HSE06 predicts that SrTe (space group P63/mmc) (at 4.5 GPa) has a lowest optical-branch frequency at the BZ center (negative for an imaginary mode) of 93.32 1/cm. PET-OMat-S (machine-learned potential) gives V3Cu (space group Cmmm) (at 10 GPa) a lowest optical-branch frequency at the BZ center (negative for an imaginary mode) of 97.15 1/cm. PBEsol gives monoclinic Ca₆S₅Se (space group #12) (uniaxial [100] strain of -2%) a lowest optical-branch frequency at the BZ center (negative for an imaginary mode) of 126.0 1/cm, an orientationally averaged electronic relative permittivity εr,∞ of 5.351 and a n∞ (orientational average) of 2.313. GFN1-xTB (tight binding) predicts that orthorhombic titanium disulfide (space group #61) has a lowest optical-branch frequency at the BZ center (negative for an imaginary mode) of 95.47 1/cm. PET-OMat-S (machine-learned potential) predicts that monoclinic Cs₂YSbTe₄ (space group #10) has a lowest optical-branch frequency at the BZ center (negative for an imaginary mode) of 34.47 1/cm. r2SCAN predicts that MgZn2S2Se (space group Imm2) has a lowest optical-branch frequency at the BZ center (negative for an imaginary mode) of 75.36 1/cm, a mean κ_lat (T = 300 K) of 14.47 W m⁻¹ K⁻¹ and a directionally averaged lattice thermal conductivity at 300 K without isotope scattering of 15.16 W m⁻¹ K⁻¹. PBEsol predicts that CsCl-type cobalt monosilicide (-2.25% equibiaxial strain in (001), other strain components zero) has a lowest optical-branch frequency at the BZ center (negative for an imaginary mode) of 310.8 1/cm. r2SCAN predicts that tetragonal WPd₃ (space group #139) (at 5 GPa) has a lowest optical-branch frequency at the BZ center (negative for an imaginary mode) of 126.8 1/cm. PET-MAD-S 1.6 (machine-learned potential) gives Y2ScPt6Pd3 (space group C2/m) (-1.5% biaxial strain in the (010) plane) a lowest optical-branch frequency at the BZ center (negative for an imaginary mode) of 74.06 1/cm. r2SCAN predicts that hexagonal BeZn₂STe₂ (space group #186) (+3% equibiaxial strain in (112̄0), other strain components zero) has a lowest optical-branch frequency at the BZ center (negative for an imaginary mode) of 31.28 1/cm. HSE06 predicts that monoclinic ordered PbSnSeS₀.₅Te₀.₅ (space group #8) ((001) biaxial strain, ε = +3%) (remark: doubtful: the cells may differ in a second way, such as a distortion that only some of them made, so their differences needn't come from the stated change) has a lowest optical-branch frequency at the BZ center (negative for an imaginary mode) of -45.60 1/cm. LDA gives fluorite-type platinum dialuminide (space group #225) (under uniaxial strain of -3.6% in the [001] direction, other dimensions fixed) a lowest optical-branch frequency at the BZ center (negative for an imaginary mode) of 260.4 1/cm. PBEsol predicts that tetragonal Mg₆ZnO₇ (space group #139) ((110) biaxial strain, ε = +2.4%) has a lowest optical-branch frequency at the BZ center (negative for an imaginary mode) of 100.1 1/cm, a mean κ_lat (T = 300 K) of 14.50 W m⁻¹ K⁻¹, a phonon thermal conductivity κph in the plane normal to c at 300 K of 17.41 W m⁻¹ K⁻¹ and a directionally averaged lattice thermal conductivity at 300 K without isotope scattering of 15.01 W m⁻¹ K⁻¹. HSE06+D3 gives orthorhombic sulfur (space group #67) (at 8 GPa) a lowest optical-branch frequency at the BZ center (negative for an imaginary mode) of 113.1 1/cm. PET-OMat-S (machine-learned potential) predicts that SrNi2In3 (space group P6/mmm) has a lowest optical-branch frequency at the BZ center (negative for an imaginary mode) of 50.99 1/cm. HSE06 predicts that cubic ZnIr₂Ga (space group #225) (in the ZnCo₂Ga lattice) has a lowest optical-branch frequency at the BZ center (negative for an imaginary mode) of 219.4 1/cm. r2SCAN gives rhombohedral Pb₆SnS₇ (space group #166) a lowest optical-branch frequency at the BZ center (negative for an imaginary mode) of -34.01 1/cm. r2SCAN predicts that In4NAs3 (space group Pmm2) has a lowest optical-branch frequency at the BZ center (negative for an imaginary mode) of 47.92 1/cm. HISS gives trigonal SrCuO₆I (space group #149) (uniaxial [11̄00] strain of +1.5%) a lowest optical-branch frequency at the BZ center (negative for an imaginary mode) of 124.9 1/cm. PET-OMat-S (machine-learned potential) predicts that monoclinic ordered Ga₀.₅Al₀.₅P₀.₂₅Sb₀.₇₅ (space group #8) has a lowest optical-branch frequency at the BZ center (negative for an imaginary mode) of 46.65 1/cm. PET-OMAD-S (machine-learned potential) gives rhombohedral GaAlNAs (space group #160) (in the GaAlNP lattice) a lowest optical-branch frequency at the BZ center (negative for an imaginary mode) of 51.81 1/cm. r2SCAN predicts that NiAuSn (space group I4/mmm) has a lowest optical-branch frequency at the BZ center (negative for an imaginary mode) of 62.89 1/cm. PBEsol predicts that AgInC4N4 (space group P-43m) (at 3 GPa) has a lowest optical-branch frequency at the BZ center (negative for an imaginary mode) of -65.83 1/cm, an orientationally averaged electronic relative permittivity εr,∞ of 2.466, a n∞ (orientational average) of 1.570 and a birefringence (ne − no) of 0.000. SevenNet-0 (machine-learned potential) gives ZnAlBTe4 (space group I-4) a lowest optical-branch frequency at the BZ center (negative for an imaginary mode) of 50.88 1/cm. HSE06 gives orthorhombic LiGaSSe (space group #24) ((010) biaxial strain, ε = -2%) a lowest optical-branch frequency at the BZ center (negative for an imaginary mode) of 91.41 1/cm. PBEsol gives triclinic In₅GaAs₃PSb₂ (space group #1) ((010) biaxial strain, ε = -1.2%) a lowest optical-branch frequency at the BZ center (negative for an imaginary mode) of 38.12 1/cm. MACE-MPA-0 (machine-learned potential) predicts that tetragonal Hf₃MoRu₂ (space group #123) has a lowest optical-branch frequency at the BZ center (negative for an imaginary mode) of 66.81 1/cm. PBEsol gives orthorhombic barium aluminate (space group #40) ((001) biaxial strain, ε = -1%) a lowest optical-branch frequency at the BZ center (negative for an imaginary mode) of 41.40 1/cm, an orientationally averaged electronic relative permittivity εr,∞ of 3.095 and a n∞ (orientational average) of 1.759. Experimentally, unstrained BaAl2O4 (P63) has a refractive index of 1.683 (at 589 nm). PBEsol predicts that LaYRu2Co2B4 (space group C222) (-0.75% uniaxial strain along [100]) has a lowest optical-branch frequency at the BZ center (negative for an imaginary mode) of 117.4 1/cm. r2SCAN predicts that YNbSe4 (space group C2/c) (+1% biaxial strain in the (010) plane) has a lowest optical-branch frequency at the BZ center (negative for an imaginary mode) of 58.37 1/cm. PET-OMat-S (machine-learned potential) predicts that tetragonal hafnium monosulfide (space group #109) has a lowest optical-branch frequency at the BZ center (negative for an imaginary mode) of 117.0 1/cm. PBE0 predicts that cubic spinel cadmium indate (uniaxial [001] strain of +0.5%) has a lowest optical-branch frequency at the BZ center (negative for an imaginary mode) of 89.55 1/cm.